First-principles data

AlNi<sub>2</sub>ZrY [No. 44] by r2SCAN meta-GGA -> electronic density of states near the Fermi level (within about 0.4 eV) 0.859 states/eV per atom
Ca2VO3 [P-3m1] by HSE06 hybrid DFT (remark: not the ground state) -> theoretical band gap E<sub>g</sub> 2.12 eV
PbSnCa<sub>2</sub>AsP [No. 99], superlattice with a 1 + 1 repeat by PET-OMAD-S (machine-learned potential) -> average volume per atom 26.5 Å3/atom
PtNiTi<sub>4</sub> [No. 129], superlattice with a 2 + 2 repeat by WC -> theoretical band gap E<sub>g</sub> 0.00 eV
Zr4RhAg [Cmmm] by r2SCAN meta-GGA -> electronic density of states near the Fermi level (within about 0.4 eV) 0.602 states/eV per atom
SnPb<sub>3</sub>O [No. 221] by SevenNet-0 (machine-learned potential) -> elastic tensor component C<sub>11</sub> 69.93 GPa, elastic tensor component C<sub>12</sub> 34.94 GPa, elastic tensor component C<sub>44</sub> -2.48 GPa, highest phonon frequency at q = 0 for the cell used in the calculation 50.57 1/cm
FeMn<sub>2</sub>Ge [No. 216] by MACE-MPA-0 (machine-learned potential) -> formation energy from the elements -0.10 eV per atom
HgSnSe<sub>2</sub>, ultrathin sheet, 2L, parallel, top-layer Se over bottom-layer Sn by HSE06+D3(BJ) (remark: doubtful) -> EA 4.11 eV
CuAlPd<sub>2</sub> [No. 51], superlattice with a 4 + 4 repeat by HSE06 hybrid DFT -> average volume per atom 13.8 Å3/atom
TiZrHf<sub>2</sub>C<sub>2</sub>Si<sub>2</sub> [No. 6], superlattice with a 1 + 1 repeat by r2SCAN meta-GGA -> average nearest-neighbor distance around Ti (CN = 2) 2.184 Å, average nearest-neighbor distance around Zr (CN = 2) 2.305 Å
Pt<sub>2</sub>Co<sub>3</sub>Fe<sub>3</sub> [No. 11], superlattice with a 2 + 2 repeat by GGA-PBEsol -> formation energy from the elements -0.05 eV per atom
InTiCu<sub>6</sub> [No. 25], superlattice with a 1 + 1 repeat by PET-OMAD-S (machine-learned potential) -> formation energy from the elements -0.02 eV per atom
rock-salt PbSe [Fm-3m] by GGA-PBEsol -> polycrystalline longitudinal sound velocity 3.355 km/s, v<sub>t</sub> (polycrystal) 1.903 km/s, θ<sub>D</sub>^el 206.5 K; vs experimental value: longitudinal speed of sound 3220 m/s (NaCl type), transverse speed of sound 1760 m/s, or 1.76 km/s (NaCl type), Debye temperature 156 K (0 K)
LaRhBC [P4/nmm] by HSE06 hybrid DFT (remark: doubtful: it includes the strain energy of another functional's geometry) -> formation energy from the elements -0.51 eV per atom
Ag4 S1 Se4 Si2 Te1 [Cm, No. 8], superlattice with a 1 + 1 repeat by r2SCAN meta-GGA -> strong-absorption onset (α = 10 μm⁻¹) 2.146 eV, 589 nm reflectivity 30.03 %, real refractive index (589 nm) 3.370, extinction coefficient at 589 nm 0.410, real refractive index (193 nm) 1.992, extinction coefficient at 193 nm 1.647
MnPd4Cu3 [P4/mmm] by r2SCAN meta-GGA -> net spin moment 0.59 μB/atom